{"compound": "B1 KF", "system": "(001) face, 21.2 Å thin film", "method": "PBEsol", "electron affinity [eV]": 0.68}
{"compound": "zinc-blende HgSe", "space_group": "F-43m", "system": "(110) face, 11.1 Å thin film", "method": "PBEsol", "electron affinity [eV]": 5.08}
{"compound": "trigonal InGa2As3", "space_group": "P3m1", "system": "(11-20) face, 8.2 Å thin film", "method": "PBEsol", "electron affinity [eV]": 3.98}
{"compound": "orthorhombic GeAsSe", "space_group": "Pnna", "system": "free-standing 2D crystal, 1 ML", "method": "HSEsol", "electron affinity [eV]": 3.53}
{"compound": "hexagonal GaS", "system": "free-standing 2D crystal, 2-layer", "method": "HSE06@PBE", "electron affinity [eV]": 3.67}
{"compound": "rhombohedral InGaPAs", "space_group": "R3m", "system": "(11-20) face, 8.1 Å thin film", "method": "LDA", "electron affinity [eV]": 4.20}
{"compound": "NaCl-type NaI", "system": "(110) face, 11.3 Å thin film", "method": "r2SCAN", "electron affinity [eV]": 1.87, "experiment": "NaI (Fm-3m): electron affinity 1.5 eV"}
{"compound": "BN", "system": "free-standing 2D crystal", "method": "PBE+D4", "electron affinity [eV]": 1.27}
{"compound": "Al3P2As", "space_group": "P3m1", "system": "(11-20) surface, 7.9 Å film", "method": "AM05", "electron affinity [eV]": 4.13}
{"compound": "tetragonal InGa2Sb3", "space_group": "I-4m2", "system": "(100) face, 4.4 Å thin film", "method": "r2SCAN", "electron affinity [eV]": 4.01}
{"compound": "rhombohedral ScZnAlO4", "space_group": "R3m", "system": "(11-20) face, 8.0 Å thin film", "method": "PBEsol", "electron affinity [eV]": 2.82}
{"compound": "α-SnO", "space_group": "P4/nmm", "system": "free-standing 2D crystal, 2-layer", "method": "rev-vdW-DF2", "electron affinity [eV]": 3.55, "experiment": "SnO (P4/nmm): electron affinity 3.8 eV (printed film about 4 nm thick, UPS)"}